Simulation summary

In2AlP3 (space group I-4m2)
functional: PBEsol
elastic constant C33: 101.9 GPa
elastic constant C44: 47.12 GPa
Poisson's ratio (Hill average): 0.289
Vickers hardness (empirical estimate): 5.420 GPa
longitudinal speed of sound in a polycrystal: 5.433 km/s
transverse speed of sound in a polycrystal: 2.959 km/s

magnesium chloride (space group P42/mnm)
functional: PBE
mean electron mass: 0.37 electron masses